DFT results

| compound | symmetry | functional | reflectance dip wavelength [nm] | R_min at the reflectivity dip [%] |
|---|---|---|---|---|
| GaPdAc | P-6m2 | DFT-r2SCAN | 420 | 26 |
| Ca3Ga2Si2 | C2/m | DFT-r2SCAN | 530 | 38 |
| GaPdAu2 | P4/mmm | DFT-r2SCAN | 470 | 45 |
| ZrScC | C2/m | DFT-r2SCAN | 440 | 29 |
| La4IrPd | P21/m | DFT-r2SCAN | 450 | 42 |
| double perovskite ReDyBa2O6 | - | DFT-r2SCAN | 690 | 2 |
| Rh5Zr4Ca | P4/mmm | DFT-r2SCAN | 510 | 36 |
| In3Ag2Ba2 | C2/m | DFT-r2SCAN | 460 | 51 |
| BiPd4BaP2 | P4/mmm | DFT-r2SCAN | 480 | 39 |
| GaNaGeTe3 | Cmcm | r²SCAN+rVV10 | 480 | 42 |
| MoCo2Si | P4/mmm | DFT-r2SCAN | 670 | 50 |
| ZnAgBa2 | P4/mmm | DFT-r2SCAN | 590 | 31 |